We ran LDA on the (11-20) surface of Ba2Pd6CuP (R-3m) (10.2 Å film) and found that its density of states within about 0.2 eV of the Fermi level is 0.445 states/eV per atom.

We ran PBEsol on rhombohedral InTeS2(11-20) surface (R-3m) (7.5 Å film) (remark: doubtful: the k-mesh, or the interpolation on it, may be too coarse) and found that its density of states within about 0.2 eV of the Fermi level is 0.222 states/eV per atom.

We ran HSEsol on cubic NiAlGe(110) surface (F-43m) (7.9 Å film) (remark: doubtful) and found that its density of states within about 0.2 eV of the Fermi level is 0.462 states/eV per atom.

When tetragonal BaGa3Al(100) surface (I4mm) (9.1 Å film) is calculated with HSE06, the density of states within about 0.2 eV of the Fermi level is 0.470 states/eV per atom.

We ran HSE06 on FeCo5 (P4/mmm) and found that its density of states within about 0.2 eV of the Fermi level is 0.485 states/eV per atom, its spin polarisation near the Fermi level is -63.01 % and its largest spin moment on one atom is 3.092 μB.

We ran r2SCAN on orthorhombic Ca3Pt2Au (Cmmm) and found that its density of states within about 0.2 eV of the Fermi level is 0.296 states/eV per atom.

When monoclinic Sc6Te2Se(010) surface (C2/m) (7.6 Å film) is calculated with SCAN+rVV10, the density of states within about 0.2 eV of the Fermi level is 1.021 states/eV per atom.

We ran PBEsol on a (10-10) film of MgYTl (about 13 Å thick, with Al for the outermost Tl) and found that its density of states within about 0.2 eV of the Fermi level is 0.755 states/eV per atom.

We ran HSE06 on tetragonal Mo3Cr4(110) surface (I4/mmm) (6.3 Å film) and found that its density of states within about 0.2 eV of the Fermi level is 0.608 states/eV per atom.

We ran optB88-vdW on tetragonal MgVRu2(110) surface (P4/mmm) (4.2 Å film) and found that its density of states within about 0.2 eV of the Fermi level is 1.091 states/eV per atom.

We ran r2SCAN+rVV10 on a sheet of orthorhombic TaMoS2Se2 (Pmc21) (4 layers) and found that its density of states within about 0.2 eV of the Fermi level is 0.463 states/eV per atom.

When tetragonal BaLa3(110) surface (P4/mmm) (5.2 Å film) is calculated with vdW-DF-cx, the density of states within about 0.2 eV of the Fermi level is 1.409 states/eV per atom.

When trigonal RbMoTeO6 (P312) is calculated with TM, the density of states within about 0.2 eV of the Fermi level is 0.218 states/eV per atom.

We ran r2SCAN on B2 LaTl(110) surface (11.1 Å film) and found that its density of states within about 0.2 eV of the Fermi level is 0.882 states/eV per atom.

When a (001) film of Zn3In (about 8 Å thick, with Pb for the outermost In) is calculated with LDA (remark: doubtful), the density of states within about 0.2 eV of the Fermi level is 0.202 states/eV per atom.

When rhombohedral Zr3O(10-10) surface (R-3c) (8.1 Å film) is calculated with r2SCAN+rVV10, the density of states within about 0.2 eV of the Fermi level is 0.631 states/eV per atom.

When the (110) surface of Ru2GeSi (Fm-3m) (4.2 Å film) is calculated with r2SCAN (remark: doubtful), the density of states within about 0.2 eV of the Fermi level is 0.769 states/eV per atom.

We ran PBEsol on Hf4CN3 (P-3m1) and found that its density of states within about 0.2 eV of the Fermi level is 0.242 states/eV per atom.

We ran vdW-DF3-opt2 on tetragonal BaRh2Zn2(100) surface (I4/mmm) (6.7 Å film) and found that its density of states within about 0.2 eV of the Fermi level is 0.736 states/eV per atom.

We ran r2SCAN on tetragonal TiPtAuCu(100) surface (I-4m2) (9.7 Å film) and found that its density of states within about 0.2 eV of the Fermi level is 0.713 states/eV per atom.

When monoclinic Mo2As3 (P21/m) is calculated with PBEsol, the density of states within about 0.2 eV of the Fermi level is 0.468 states/eV per atom.

We ran HSE12s on a (10-10) film of CoAuSn4 (about 8 Å thick ({211} on the underlying cubic axes), with Bi for the outermost Sn) (remark: doubtful: a label or description may not fit the structure that was computed) and found that its density of states within about 0.2 eV of the Fermi level is 0.389 states/eV per atom.

When tetragonal YOs2Si2(100) surface (I4/mmm) (4.1 Å film) is calculated with HSE06, the density of states within about 0.2 eV of the Fermi level is 0.723 states/eV per atom.

We ran r2SCAN on orthorhombic NiSi(001) surface (Pnma) (5.5 Å film) and found that its density of states within about 0.2 eV of the Fermi level is 0.588 states/eV per atom.

When monoclinic FeAuSb4(010) surface (P21/c) (9.6 Å film) is calculated with HSE06, the density of states within about 0.2 eV of the Fermi level is 0.180 states/eV per atom.

We ran BEEF-vdW on a sheet of monoclinic NbMo2SSe5 (Cm) (2 layers) and found that its density of states within about 0.2 eV of the Fermi level is 0.412 states/eV per atom.

We ran r2SCAN on the (11-20) surface of CoCu (R-3m) (6.2 Å film) and found that its density of states within about 0.2 eV of the Fermi level is 0.578 states/eV per atom, its spin polarisation near the Fermi level is -49.33 % and its largest spin moment on one atom is 2.100 μB.

We ran optPBE-vdW on ZrAgAl (P-62m) and found that its density of states within about 0.2 eV of the Fermi level is 0.429 states/eV per atom.

We ran HISS on orthorhombic La5NiTe2(100) surface (Pbam) (4.0 Å film) and found that its density of states within about 0.2 eV of the Fermi level is 1.185 states/eV per atom.

When the (10-10) surface of Y2ZrZn3 (P-3m1) (16.8 Å film) is calculated with HISS, the density of states within about 0.2 eV of the Fermi level is 0.601 states/eV per atom.

We ran HSE06 on tetragonal Nb2Fe(100) surface (I4/mcm) (6.0 Å film) and found that its density of states within about 0.2 eV of the Fermi level is 0.449 states/eV per atom, its spin polarisation near the Fermi level is -12.69 % and its largest spin moment on one atom is 3.065 μB.

When tetragonal Ti8Zn (I4/mmm) is calculated with HSE06, the density of states within about 0.2 eV of the Fermi level is 0.648 states/eV per atom.